{"formula": "P-3m1 Er2O2Se(0001) on P-3m1 Nd2O3(0001)", "xc": "r²SCAN+rVV10", "work of separation [J/m²]": 2.63, "shortest distance across [Å]": 2.23, "interface dipole [eV]": 0.473}
{"formula": "Pbam Bi2Al4O9(001) on I4mm Pb2ZrTiO6(110) [perovskite (100)]", "xc": "r²SCAN+rVV10 with HSE06 band edges", "valence offset (film less substrate) [eV]": -0.0327}
{"formula": "F-43m ScNiSb(100) on Fd-3m Si(100)", "xc": "r²SCAN+rVV10", "work of separation [J/m²]": 2.15, "shortest distance across [Å]": 2.19, "interface dipole [eV]": -1.04}
{"formula": "In4Sn3O12(01-1)/CaPtO3(011) heterojunction", "xc": "r²SCAN+rVV10 with HSE06 band edges", "valence offset (film less substrate) [eV]": -1.62, "conduction offset (film less substrate) [eV]": -1.95}
{"formula": "monolayer CF stacked on monolayer Mo0.25W0.75Se2", "xc": "HSE06 with r²SCAN's spin-orbit shift", "calculated lower sheet's gap [eV]": 1.74, "calculated upper sheet's gap [eV]": 4.91}
{"formula": "P63/mmc Hf(0001) on Pa-3 MgSe2(100)", "xc": "r²SCAN+rVV10", "shortest distance across [Å]": 2.57, "interface dipole [eV]": 0.808}
{"formula": "Th3N4(0001)/SrTiO3(100) heterojunction", "xc": "r²SCAN+rVV10 with HSE06 band edges", "valence offset (film less substrate) [eV]": 1.67, "conduction offset (film less substrate) [eV]": 0.567}
{"formula": "PbO on WSe2", "xc": "r²SCAN+rVV10", "binding energy [meV/Å²]": 13.4, "spacing [Å]": 3.67, "interface dipole [eV]": -0.134}